According to LAK ΔSCF on r²SCAN geometries, an O atom (neighbours Ga at 1.85 Å (which has 4 O), Zn at 1.87 Å (3 O), In at 2.27 Å (6 O), In at 2.39 Å (6 O); 3.02 Å from the defect) at an O vacancy (charge 0; the missing O was bonded to 2 Ga and 1 Zn; nearest metals Ga at 1.6 Å, Ga at 1.6 Å, Zn at 2.0 Å, Zn at 3.8 Å and In at 3.8 Å) in amorphous InGaZnO4 (remark: not checked against measurements; a learned potential made the glass) has an O 1s core-level binding energy shift relative to the O average in the defect-free film of 0.38 eV.